{"compound": "LiVI₄", "space_group": "P1̄, no. 2", "method": "r2SCAN+U+rVV10", "sizes of spin moments (with spin-orbit coupling, V) [μB]": 2.06, "net spin moment (with spin-orbit coupling) [μB per formula unit]": 2.01}
{"compound": "SiSe2", "space_group": "I4/mcm", "system": "Si on Se's site", "method": "DD-RSH-CAM", "remark": "further charges may be stable", "transition level above valence band (0/-1) [eV]": 2.21, "transition level below conduction band (0/-1) [eV]": 1.07}
{"compound": "MgAu₂Ga(0001) surface", "space_group": "P6₃/mmc, no. 194", "system": "Au-terminated, with Ga beneath", "method": "r²SCAN", "work function [eV]": 4.2}
{"compound": "Mo₀.₈₉₇W₀.₁₀₃S₂", "space_group": "R3m, no. 160", "system": "substitutionally disordered alloy", "method": "HSE06", "calculated band gap with spin-orbit coupling [eV]": 1.43, "least direct gap at the points calculated [eV]": 2.15, "calculated gap bowing [eV]": 0.07}